Calculated properties

GGA-PBEsol gives Mg3Zn3P4 (space group P-43m) a hole eff. mass (directional harmonic avg.) of 0.248 m_0.
GGA-PBEsol predicts that magnesium acetylide (MgC2) (space group P42/mnm) (-0.75% biaxial strain in the (110) plane) has a hole eff. mass (directional harmonic avg.) of 1.411 m_0, an elastic strain energy of 0.980 meV atom⁻¹ and an average in-plane stress (σxx + σyy)/2 (tensile > 0) of -1.617 GPa.